Calculated properties

Crystal	Symmetry	System	Method	Result
BeZn3Te4	#215	Cd incorporated on the Zn sublattice, 1 in 12	revPBE0	calculated largest energy gap near the Fermi level 3.293 eV; calculated ε(lowest unoccupied) − ε(highest occupied) 3.293 eV
LaNi2In	#166	-	DFT-r2SCAN	V/N 20 Å³ per atom
Hf5Ru3	#123	-	DFT-r2SCAN	density of states within about 0.4 eV of the Fermi energy 0.681 states/eV per atom
PdCo2Ge2	#127	-	DFT-r2SCAN	formation enthalpy -0.1 eV atom⁻¹
Au5Cu2(0 0 1) surface	#15	3.6 Å film	DFT-r2SCAN	density of states within about 0.2 eV of the Fermi energy 0.355 states/eV per atom
In2Sn7(10-10) surface	#162	9.8 Å film	DFT-PBEsol	density of states within about 0.2 eV of the Fermi energy 0.463 states/eV per atom
Ti2WTa2C5	#166	-	rMS-RPBEl	density of states within about 0.4 eV of the Fermi energy 0.312 states/eV per atom
Pb2CdSe2Te(0 1 0) surface	#71	12.1 Å film	MS-B86bl	ionisation energy 4.2 eV